Simulation summary

According to r²SCAN, an O atom (bonded to 3 Ga; 3.88 Å from the defect) at interstitial H (charge +1; as a hydroxyl; nearest metals Ga at 2.3 Å, Ga at 2.6 Å, Ga at 2.8 Å, Ga at 2.8 Å and Ga at 2.8 Å) in non-crystalline In-Ga oxide of metal composition In:Ga = 1:5 (remark: not checked against measurements; a learned potential made the glass; without the cell's charged background, about 0.2 eV higher per unit of positive charge; with the core hole its sign may differ) has an O 1s binding energy shift in the initial-state approximation, relative to the O mean in the pristine film of 0.48 eV and an O 1s binding energy shift in the initial-state approximation, relative to the same atom without the defect of 0.08 eV.
According to RPBE//r2SCAN+rVV10, the etch step CCl4(g) → CCl3 (near the surface, with no covalent bond to it) + Cl (on 1 Ga) (CCl4 breaking its C-Cl bond) on bare (110) facet of GaP (cell area 1.25 nm²) (remark: not checked against measurements) has an intrinsic barrier from the adsorbed state of 0.62 eV, a transition-state energy relative to the separated reactants of 0.90 eV, an activation barrier in the reverse direction of 0.15 eV and a maximum energy climb along the reaction path, from any state to a later one of 0.90 eV.